Simulation summary

[r2SCAN+rVV10] free-standing (010) slab of monoclinic (P21/c) Hf0.5Zr0.5O2 with 6 cation layers, Hf and Zr planes interleaved one by one, +3% applied biaxial strain, both faces bare (remark: not checked against measurements): surface stress along the 5.26 Å cell edge (tensile positive) = 2.70 N/m, magnitude of the surface shear stress along the 5.26 Å cell edge = 0.21 N/m